Simulation summary

Ni8Cu3 (C2/m), (100) surface, 7.5 Å film by HSE06 (remark: doubtful: it includes the strain energy of another functional's geometry) → specific surface energy 1.48 J m⁻²
V₂Fe₃Si (P6₃/mmc, #194) by vdW-DF2 → DOS near EF (about ±0.4 eV) 1.230 states/eV per atom, spin polarization ratio near the Fermi energy 2.47 %, largest atomic spin magnetic moment 1.403 μB